Y2Ga2AlInN6 in P1, #1 (ordering with P1 symmetry, 50% of pairs unlike) was studied in HSE06+D3(BJ)-ATM (remark: doubtful: it includes the strain energy of another functional's geometry), where its energy relative to the P1 order with 71% unlike pairs equals -4.556 meV/atom.